First-principles data

crystal; space group; system; method; remark; result
m-hafnium oxide; -; O vacancy defect, lowest formation energy configuration for each q; HSE06; not checked against measurements; "ΔE^f (q = 0, hydrostatic, ΔV/V0 = -1.5%) -30 meV; ΔE^f (q = 0, hydrostatic, ΔV/V0 = +1.5%) 20 meV; ΔE_form (-2% biaxial strain, (001) plane, q = 0) -45 meV; ΔE_form (+2% biaxial strain, (001) plane, q = 0) -16 meV; ΔEf (q = 0) at -1% strain under uniaxial stress along [100] -4 meV; ΔEf (q = 0) at +1% strain under uniaxial stress along [100] 0 meV"
amorphous form of Ru72B28; -; ISPIN = 1; r2SCAN; "not checked against measurements; a learned potential made the glass"; "mass-to-volume ratio 10.73 g/cm3; density of states at the Fermi level 0.76 states/(eV atom)"
amorphous InGaZnO4 (cooled at 270 K/ps); -; "O atom (bonded to 2 In and 1 Zn; 2.71 Å from the defect) at an O vacancy holding one H (charge +1; as H on metal; the missing O was bonded to 1 Ga and 3 Zn; nearest metals Ga at 1.8 Å, Zn at 2.1 Å, Zn at 2.3 Å, Zn at 2.8 Å and Zn at 2.9 Å)"; LAK on r2SCAN geometries; "such values missed their lab check; a learned potential made the glass"; C_Q(¹⁷O) 3.89 MHz
(101) surface of α-cristobalite SiO2 with a single-silanol density of 4.9 nm⁻²; -; "Sb atom (in C6H19N3Sb; bonded to 3 N, and to O of the surface) of reacted Sb(NMe2)3 (turned into C6H19N3Sb (with H from the slab, on O)), θ = 0.61 nm⁻²"; PBEsol ΔSCF on r2SCAN+rVV10 geometries; "not checked against measurements; other products may be lower; less sure, as electrons probably drifted into a level that the hole pulls down"; core-level Sb 3d5/2 binding-energy shift (relative to Sb bonded to 3 N in gaseous Sb(NMe2)3) 0.52 eV
GaEt3 adsorbed on β-Si3N4(0001) with 6.0 NH2 and 6.0 NH per nm²; -; intact molecule, surface coverage 0.67 nm^-2; rev-vdW-DF2//r2SCAN+rVV10; not checked against measurements; electronic adsorption energy ΔE_ads, exothermic negative -1.01 eV
reaction Mo(N(CH3)2)2* → Mo(CH3NCH2)(N(CH3)2)* + H* on Mo(321); -; -; r2SCAN+rVV10//rev-vdW-DF2; the same calculation in rev-vdW-DF2 missed its lab check; activation energy from the adsorbed reactant 0.59 eV
annealed hcp Ru(0001) surface with 4.0 randomly deposited Cl atoms per nm²; -; average of 2 samples, 101 Å² surface supercell; r2SCAN + Boltzmann transport; "this method missed its lab check; the samples are probably one ordered structure"; "complement of the specularity parameter, 1 - p (0 for specular scattering) 0.412; resistivity increase due to surface scattering times film thickness, per surface, for thick films 2.95 μΩ cm nm"
4H-silicon carbide; P63mc; H interstitial defect, 4H polytype, charge 0, spin 1/2, about C3v symmetry, nucleus: Si with 4 C at 1.88 to 1.89 Å, 2.48 Å from the atom with the most spin, mean of 3 alike; PBEsol on HSE06 geometries; this charge is never the stable one; spin density integrated over the atom's Voronoi cell 0.004 electrons
reaction Ni(acac)2* → Ni(CH3C(O)CC(CH3)O)(acac)* + H* on Al/Ni-terminated NiAl(110) precovered with 12.2 Al per nm²; -; 1.64 nm² cell, acac: acetylacetonate; optB88-vdW//rev-vdW-DF2; "the same calculation in rev-vdW-DF2 missed its lab check on clean surfaces' barriers; it binds differently on the clean surface"; difference in gas-referenced transition-state energy between the covered and clean surfaces (covered − clean) -2.11 eV
diamond cubic Si; Fd-3m; Mg on Si's site, charge -2, no free-carrier scattering, 1e20 defects/cm³; PBEsol (partly with r2SCAN force constants) + T-matrix and Boltzmann transport; the same calculation in r2SCAN missed its lab check on dopants that give free carriers; "lattice thermal conductivity κL at 200 K 103 W/(m K); lattice thermal conductivity κL at 400 K 53.8 W/(m K); lattice thermal conductivity κL at 600 K 37.0 W/(m K)"
gaseous CH3I; -; -; ωB97X-D3(BJ); -; total dipole moment 1.64 D
gaseous BCl2(NHtBu); -; name: (tert-butylamino)dichloroborane; binary-encounter-Bethe (BEB) theory on Hartree-Fock orbitals with an ωB97M-V threshold; not checked against measurements; "maximum of the total ionization cross section σ_ion(E) for electron collisions 19.8 Å²; electron kinetic energy at the ionisation cross-section peak (E_peak) 76 eV"
free-standing (110) slab of polar orthorhombic (Pca21) ZrO2 with 8 cation layers; -; polar c axis, 3 NH substituting for O per face in a 37 Å² surface cell; HSE06 on r2SCAN+rVV10 geometries; not checked against measurements; "surface energy (mean of both faces, relative to the crystal and free NH3 and H2O at 0 K) 2.83 J/m²; energy with respect to the bulk monoclinic (P21/c) phase and isolated NH3 and H2O molecules at 0 K 883.5 meV per cation; bulk energy of the parent phase with respect to monoclinic P21/c bulk 62.7 meV per cation; reaction energy relative to the bare film per O replaced by NH, with NH3 consumed and H2O released (negative if favorable) 1.006 eV"
silylation channel of the gas-phase SiH(CH3)3 + Si2H6 reaction leading to CH3SiH(CH3)SiH3 + SiH3CH3; -; -; ωB97M-V//ωB97X-D3(BJ); not checked against measurements; "enthalpy change of the reaction at 298 K 7.3 kJ mol⁻¹; ΔG of reaction at 100 °C and 1 bar 2.1 kJ mol⁻¹; ΔG of reaction at 200 °C and 1 bar 1.0 kJ mol⁻¹; ΔG of reaction at 300 °C and 1 bar 0.0 kJ mol⁻¹; ΔG of reaction at 400 °C and 1 bar -1.0 kJ mol⁻¹"